DD-PBE0 on HSE06 geometries gives the point defect Os_Si in β-Si3N4 (charge -1, spin 1/2, about Cs symmetry, nucleus: N with 3 Si at 1.72 to 1.75 Å, 4.55 Å from the atom with the most spin, mean of 2 alike) an a_iso(¹⁴N) of 3.94 MHz, a ¹⁴N anisotropic hyperfine constant b (A∥ = a + 2b) of 0.47 MHz, a ¹⁴N nuclear quadrupole coupling constant of -2.33 MHz and a net unpaired spin inside the atomic Voronoi polyhedron of 0.009 electrons.

r2SCAN+rVV10 predicts that the etch step (*Si)2SnF2 → the surface without it + SnF2(g) (SnF2 leaving; once the site has reacted with 1 F2; Sn in place of the reacting Si atom) on Si(100)-(2×1):F with one F per dimer atom (periodic slab with a lateral area of 1.18 nm²) (remark: the saddle covers only a later part of the step; the saddle may be that of another motion) has a ΔE_ZPE‡ of -0.07 eV.

LAK on r2SCAN geometries predicts that a Ga atom (bonded to 5 O; 3.73 Å from the defect) at an O vacancy holding one H (charge +1; as H on metal; the missing O was bonded to 2 Ga and 2 Zn; nearest metals Zn at 1.7 Å, Ga at 1.9 Å, Ga at 2.3 Å, Zn at 2.4 Å and Ga at 3.4 Å) in non-crystalline In–Ga–Zn oxide with [In]:[Ga]:[Zn] = 1:3:2 (remark: such values missed their lab check; a learned potential made the glass) has a quadrupole interaction constant C_Q of the ⁷¹Ga nucleus of -19.8 MHz.

r2SCAN+rVV10 predicts that the reaction Ga(C2H5)3(g) → Ga(C2H5)2* + C2H5* (dissociative adsorption; Ga(C2H5)2 goes to the N atom and C2H5 to the In atom) at two bonded surface atoms (bare In and bare N) on unpassivated clean InN(11-20) surface (1.40 nm² slab cell) has a TS distance between the Ga and N atoms that become bonded of 1.97 Å, a TS distance between the C and In atoms that become bonded of 2.39 Å, a d(Ga–C) at the TS (bond cleaved) of 2.29 Å and a lower bound on the imaginary mode frequency at the first-order saddle point of 43 cm⁻¹.

HSE06 on r2SCAN+rVV10 geometries gives an antiparallel bilayer of GaSe-type AlS in AbbA BaaB stacking (site order: bottom to top, uppercase = anion) (remark: not checked against measurements) a VBM relative to the vacuum level above (at 0.27 of the way from Γ to K) of -6.568 eV, a projected weight of the highest-energy valence band state on layer 1 from the bottom of 50 %, a projected weight of the highest-energy valence band state on layer 2 from the bottom of 50 %, an E_CBM(M) − E_vac (top side) of -4.042 eV, a proportion of the conduction-band-edge state localised in layer 1 from the bottom of 50 % and a proportion of the conduction-band-edge state localised in layer 2 from the bottom of 50 %.

r2SCAN meta-GGA predicts that Ni at the Σ11 (332)[1-10] symmetric tilt grain boundary in bcc Mo (substituting on the most compressed Mo site, one solute atom per 0.93 nm²) (remark: this method missed its lab check) has an energy change on moving the solute from a substitutional site in bulk Mo to the segregation site of -0.41 eV.

rev-vdW-DF2 predicts that CHC(C)NCCHN(ads) → CHC(C)N(ads) + CCHN(ads) on mixed-terminated (Co/Si) CoSi2(110) (remark: not checked against measurements) has a reaction energy at infinite separation of the adsorbed species of -1.05 eV.

HSE06 on r2SCAN geometries predicts that an O atom (bonded to 3 In and 1 Zn; to 2 In and 1 Zn without the defect; 3.98 Å from the defect) at interstitial H (charge +1; as a hydroxyl; nearest metals Ga at 2.4 Å, In at 2.5 Å, Ga at 2.5 Å, Ga at 2.8 Å and Ga at 3.0 Å) in non-crystalline In–Ga–Zn oxide with [In]:[Ga]:[Zn] = 2:3:1 (remark: such values missed their lab check; a learned potential made the glass; includes a lasting rearrangement of the glass) has a ¹⁷O C_Q of -2.35 MHz.

B2GP-PLYP-D3(BJ)//ωB97X-D3(BJ) predicts that gaseous SbH(tBu)2 (name: bis(tert-butyl)hydridoantimony) (remark: not checked against measurements; the ion is at best metastable) has an adiabatic EA of -0.42 eV and a negative-ion vertical detachment energy of 0.50 eV.

r2SCAN meta-GGA predicts that the point defect W_Al in cubic Al in Fm-3m has a magnetic moment on the W atom of 0 μ_B, a trace of the relaxation volume tensor of -3.5 Å³ and a d_min(W-Al) of 2.78 Å.

HISS gives a Si dangling bond (backed by two Si and one O) near the interface of La-doped HfO2/SiO2 on Si(001) (0.4 Å into the Si from interface 4, the lower (001) face of Si against SiO2, total charge 0, reaction: Si• + H2 → Si-H + H) (remark: one path at one site in one model; the same calculation in HSE06 missed its lab check) an energy of the separated products relative to the separated reactants of 0.81 eV.

r2SCAN meta-GGA predicts that wurtzite ZnS with Mg on 8.33% of the cation sites (stress-free, one quasi-random Zn44Mg4S48 cell, uniform polarization reversal through the layered hexagonal structure) has a spontaneous polarisation along c, taken as half the switched charge of 62.8 μC/cm².

rev-vdW-DF2 gives the reaction AlI2* + CuI* → AlI3* + Cu* on Al/Cu-terminated η2-CuAl(001) (axes b < c < a) (remark: this method missed its lab check; a lower path, on which other bonds change too, may exist) an E_act vs. separately adsorbed reactants of 0.84 eV.

r2SCAN+rVV10 on r2SCAN geometries predicts that an added Sn atom in a-LaAlO3 (charge state +2, averaged over cells) (remark: not checked against measurements; a learned potential made the glass; a lower path may be missing) has a migration energy barrier to a distance of 10 Å, referenced to the lowest site of 3.10 eV.

r2SCAN ΔSCF on r2SCAN+rVV10 geometries gives a C atom (bonded to 2 C and F; one of 2 alike) of intact adsorbed hexafluorobutadiene on bare Ge(100), with buckled dimers (p(2×2)) (coverage 0.78 per nm²) (remark: not checked against measurements; less sure, as electrons probably drifted into a level that the hole pulls down) a C 1s CLS vs. gaseous C4F6 (C bonded to 2 C and F) of -2.57 eV and a final-state (screening) part of the C 1s shift (relative to C bonded to 2 C and F in gaseous C4F6) of -2.35 eV.

rev-vdW-DF2 predicts that Co(CO)3(NO)* on Al/Co-terminated CoAl(110) precovered with 3.3 C2H5/nm² (simulation cell of 0.91 nm² in the surface plane) has a shortest O-Co distance (adsorbate O, surface Co) of 2.17 Å, a d_max(Co-C) within the adsorbate of 2.09 Å, a d_max(C-O) within the adsorbate of 1.19 Å, a Co–N bond length in the adsorbate of 1.88 Å and a N–O bond length in the adsorbate of 1.52 Å.

HSE06 at r2SCAN's lattice predicts that the point defect Al_Ga in wurtzite GaN (q = 0, C3v) has a mean Al–N distance (defect Al to 4 N neighbours) of 1.899 Å.

r2SCAN+rVV10 gives magnesium- and silicon-codoped wurtzite Al0.67Sc0.33N, with 8.33% and 8.33% of cation sites occupied, respectively (stress-free, single Al24Sc16Si4Mg4N48 special quasirandom structure, collective polarization reversal through the hexagonal-BN-like intermediate) a V‡ per cation site of 22.06 Å³, an axial ratio c/a at the transition state of 1.276 and a computed bandgap (at the transition state) of 2.0 eV.

LAK on r2SCAN geometries gives a Zn atom (bonded to 5 O; to 6 O without the defect; 2.64 Å from the defect) at an O vacancy holding one H (charge +1; as H on metal; the missing O was bonded to 2 Ga and 1 Zn; nearest metals Ga at 1.6 Å, Zn at 2.6 Å, Ga at 2.7 Å, Ga at 2.9 Å and Ga at 3.1 Å) in non-crystalline In–Ga–Zn oxide with [In]:[Ga]:[Zn] = 1:2:1 (remark: such values missed their lab check; a learned potential made the glass) a C_Q(⁶⁷Zn) of -17.4 MHz.

HSE06 hybrid DFT gives a Ge DB backed by three Ge atoms near the Ge(001)/SiO2 interface (at a depth of 0.7 Å in the Ge from interface 1) (remark: one site in one model) a net spin moment, q = -1 of 0.00 μ_B, a nearest-neighbor distance of the Ge atom, to Ge, charge state -1 of 2.521 Å and a q_IAO(Ge), charge state -1 of -0.08 e.

DD-r2SCAN predicts that the C_As–Vac_Ga pair in ZB GaAs (spin magnetic moments of 2 and 1 μB in charge states -2 and -3, respectively) (remark: the pair isn't bound at some charges; such values missed their lab check) has an emission bandwidth at 0 K for electron capture by a center of charge -2 of 0.14 eV and a full width at half maximum of the emission band at 0 K for hole capture at charge -3 of 0.08 eV.

r2SCAN+rVV10 predicts that the reaction Si-O + NH3 → Si-NH2 + H-O of one molecule with one Si-O bond in borosilicate glass with an atomic ratio B:Si = 4:15 (modeled as Si30B8O72) (scission of a representative 1.61 Å bond, with 4 O around the attacked silicon and 2 Si subtending 153° at the leaving oxygen) (remark: barely checked against measurements; the glass is a bond-switching model; other bonds change too; probably about 0.2 eV too low, to judge by coupled cluster on molecules; includes the molecule's move from another atom, where it may react more easily) has an energy barrier relative to the most stable pre-reaction complex at the bond of 2.29 eV.

transition-state theory on r2SCAN+rVV10 gives an isolated Zn atom adsorbed at the B-type ledge of Au(111) (triangular microfacet geometry) (remark: this method missed its lab check on barriers) a terrace diffusion hop rate per path at 25 °C of 1.8e+10 s⁻¹ and a terrace diffusion hop rate per path at 100 °C of 4.6e+10 s⁻¹.

harmonic transition-state theory on rev-vdW-DF2 gives the reaction SiHCl3* → SiCl3* + H* on Co/Si-terminated CoSi(100) precovered with 20.5 Co per nm² (1.17 nm² cell) (remark: this method missed its lab check on clean surfaces' barriers; it may split as it lands; the path may rise further; only an estimate, as no saddle converged; may be too fast, as any rise to the separated fragments isn't counted; further bonds break past the saddle) a log₁₀ of the forward rate constant kf (s⁻¹) at 200 °C of 8.2, a log₁₀ of the forward rate constant kf (s⁻¹) at 300 °C of 8.9 and a log₁₀ of the forward rate constant kf (s⁻¹) at 400 °C of 9.3.